{"compound": "Ba2YNbO6", "space_group": "Fm-3m", "system": "-4.5% uniaxial strain along [111], other dimensions held", "method": "GGA-PBEsol", "lowest zone-center optical phonon frequency (negative if imaginary) [cm⁻¹]": -132.4}